{"compound": "amorphous SiO2 with 4.1 OH/nm²", "system": "band of the antisymmetric Si-O stretch of O bonded to two Si (one mode per cell) at the reacting site after the step O-H* + Si2Cl6 → O-Si(SiCl3)Cl2* + HCl (SiCl3 = trichlorosilyl), in-plane cell area of 1.5 nm²", "method": "r2SCAN+rVV10", "remark": "one small patch, and a learned potential made the glass; the product may have lower forms", "mean internuclear distance r of the bonds taking part in the stretch [Å]": 1.613, "longitudinal Cartesian force constant between the bonded atoms [eV/Å²]": 27.3}